First-principles data

According to MACE-MPA-0 (machine-learned potential), intermetallic FeRhAu in P4/nmm has a ΔE_f of 0.05 eV per atom.
According to rev-vdW-DF2, ZrMoSe4 (zirconium molybdenum selenide) in P2/m has a ΔE_f of -0.84 eV per atom.
According to r²SCAN, intermetallic W2MoRh in R-3m (keeping the W2MoCo lattice) has a D(E) averaged from about 0.2 eV below to about 0.2 eV above E_F of 1.028 states/eV per atom and an average electron speed at the Fermi level of 4.192 10⁵ m/s.
According to PBEsol, TmNiGe (thulium nickel germanide) in P63/mmc has a cell volume per atom of 17.4 Å³/atom.
At the r²SCAN+rVV10 level, CuGe4Se3Te2 in I4mm (at 2 GPa) shows a D(E) averaged from about 0.2 eV below to about 0.2 eV above E_F of 0.360 states/eV per atom.
At the PBEsol level, ordered RbZn0.5Hg0.5F3 in Fm-3m shows a cell volume per atom of 16.0 Å³/atom.
At the HSE06 level, intermetallic CrRu3 in Pm-3m ([001] axis strained uniaxially by +0.8%) shows a D(E) averaged from about 0.2 eV below to about 0.2 eV above E_F of 0.674 states/eV per atom.
According to HISS, YGaSnSi (yttrium gallium tin silicide) in P4/mmm ((110) biaxial strain, ε = +2%) has a D(E) averaged from about 0.2 eV below to about 0.2 eV above E_F of 0.303 states/eV per atom, a strain-induced change in total energy of 8.799 meV atom⁻¹ and a ⟨σ_∥⟩ (tension positive) of 3.214 GPa.
At the mBEEF level, intermetallic U2RuGa8 in P4/mmm (+2.4% strain along [001], no Poisson relaxation) (remark: not the ground state; doubtful) shows a magnetic moment of 0.43 μ_B/atom.
At the rVV10 level, VSn3S4Te4 in P3m1 shows a D(E) averaged from about 0.4 eV below to about 0.4 eV above E_F of 0.540 states/eV per atom, a spin polarization P close to the Fermi level of 28.52 % and a largest local magnetic moment (spin contribution) of 1.400 Bohr magnetons.
According to PBEsol, hcp Gd in P63/mmc has a D(E) averaged from about 0.2 eV below to about 0.2 eV above E_F of 1.776 states/eV per atom, an average electron speed at the Fermi level of 2.153 10⁵ m/s, a spin polarization P close to the Fermi level of -32.56 % and a largest local magnetic moment (spin contribution) of 7.009 Bohr magnetons. Experiment gives it an ordered moment of 6.44 μB (single crystal, for Gd, local 4f moment by spin density integration, below saturation at unstated measurement temperature, excludes conduction electron polarization, polarized neutron diffraction).
According to PBEsol, intermetallic ScMn2In4 in I4/mmm has a ΔE_f of 0.03 eV per atom.
At the rVV10 level, TaMoSSe3 in P-3m1 (at 8 GPa) shows an incompressibility of 98 GPa.
At the r²SCAN level, Li2HgSiS2Se2 in Fmm2 shows a ρ_calc of 4.326 g/cm³, an average distance from each atom to its closest neighbor of 2.303 Å, a lattice parameter a of 7.901 Å, a unit-cell parameter b of 8.062 Å, a c of 11.20 Å and a mean bond length between the Li site and its 4 nearest neighbours of 2.470 Å.
At the evGW0@PBEsol level, MgZn5S4Se2 in P3m1 (at 4 GPa) shows a computed E_gap of 3.13 eV.
At the vdW-DF-cx level, intermetallic NbRe in Cmmm (remark: doubtful: it includes the strain energy of another functional's geometry) shows a ΔE_f of -0.16 eV per atom.
At the PBEsol level, Ge5Se7 in C2/m (remark: doubtful) shows a D(E) averaged from about 0.4 eV below to about 0.4 eV above E_F of 0.354 states/eV per atom.
According to PET-MAD-S 1.6 (machine-learned potential), TlInF6 (thallium indium fluoride) in R-3 has an incompressibility of 28 GPa.
At the MACE-MPA-0 (machine-learned potential) level, AgInTeSe in P1 (P1-ordered, unlike-pair fraction 58%) shows a ΔE_f of -0.38 eV per atom.
At the r²SCAN level, AgSbS in Pnma shows a ΔE_f of -0.14 eV per atom.
According to SevenNet-0 (machine-learned potential), La2Pd4In3Si (lanthanum palladium indium silicide) in P-4m2 (remark: without LO-TO splitting) has a highest-frequency Γ mode without LO–TO splitting of 215 cm-1.
According to HSE06, Ba2GeTe3 in P-3m1 (keeping the Ba2SnTe3 lattice) has a computed direct band gap of 1.850 eV, a G_Hill of 18.29 GPa, a Young's modulus E in the Hill approximation of 44.92 GPa, a C11 of 49.15 GPa, a C12 of 12.08 GPa and a C13 of 19.44 GPa.
According to HSE06, intermetallic Ta5AgIn4 in P4/mmm has a D(E) averaged from about 0.2 eV below to about 0.2 eV above E_F of 0.358 states/eV per atom.
According to HSE06, KHCO3 in P-1 has a computed E_gap of 7.06 eV.
According to PBEsol, CdHfO3 (cadmium hafnium oxide) in R3 (R3-ordered, unlike-pair fraction 88%) has a ΔE_f of -2.50 eV per atom.
At the SevenNet-0 (machine-learned potential) level, ordered Hf0.5Ti0.5MoSi4 in P2 shows a minimum optical phonon frequency ω_min at the Γ point (imaginary modes negative) of 71.69 cm-1.
At the PBEsol level, BaBi2O6 (barium bismuth oxide) in P-31m shows a G_Hill of 30.75 GPa, a Young's modulus E in the Hill approximation of 81.13 GPa, a C11 of 154.3 GPa, a C12 of 83.99 GPa and a C13 of 44.10 GPa.
At the r²SCAN level, Hg4P6N12O in I-43m shows a directional harmonic mean hole mass ⟨1/m_h*⟩⁻¹ of 2.428 m_0.
According to r²SCAN, In4AgAl3 in P4/mmm has a ρ_calc of 6.434 g/cm³, an average distance from each atom to its closest neighbor of 3.057 Å, a lattice parameter a of 3.162 Å, a c of 16.73 Å and a mean bond length between the In site and its 12 nearest neighbours of 3.095 Å.
According to MS0, W3VSe8 (tungsten vanadium selenide) in P-6m2 ((10-10) biaxial strain, ε = +1.6%) has a magnetic moment of 0.08 μ_B/atom.
According to r²SCAN, Ru3ZnSi2 (ruthenium zinc silicide) in P4/mmm (at 12 GPa) has a volume change of -4.370 %.
At the r²SCAN+rVV10 level, TiSn2NbSe8 (titanium tin niobium selenide) in P3m1 ((0001) biaxial strain, ε = -2%) shows a D(E) averaged from about 0.4 eV below to about 0.4 eV above E_F of 0.265 states/eV per atom, a strain-induced change in total energy of 9.191 meV atom⁻¹ and a ⟨σ_∥⟩ (tension positive) of -3.129 GPa.